First-principles data

[rev-vdW-DF2] adsorbate-free Re(0001) surface, ordered monolayer of the phosphonic acid C4H11O3P (R-PO(OH)2 → RPO3H* + ½ H2, R = butyl), surface density 4.36 molecules per nm², 2 in each cell (remark: this kind of calculation missed its lab check; such tilts were far too large): average inclination of the tails to the substrate normal = 43 degrees
[RPBE on r2SCAN geometries] NbC (Fm-3m), Pd migration by the vacancy mechanism, on Nb's site, paired with a vacancy of Nb (remark: not checked against measurements; the ideal crystal is unstable in this method; activation energies built on it missed their lab check): activation energy for migration in three dimensions = 3.69 eV, highest transition-state energy among the impurity hops, referenced to the ground-state impurity–vacancy complex = 3.69 eV